According to r2SCAN on HSE06 geometries, Cl on O's site next to a vacancy of O in monoclinic ZrO2 (space group P21/c) (charge 0, spin 1/2, on the O site with 3 Zr at a mean 2.09 Å and the O site with 3 Zr at a mean 2.09 Å, about C1 symmetry, nucleus: Zr with 7 O at 2.06 to 2.25 Å, 3.36 Å from the atom with the most spin) (remark: not checked against measurements) has a quadrupole coupling eQVzz/h of ⁹¹Zr of -27.8 MHz.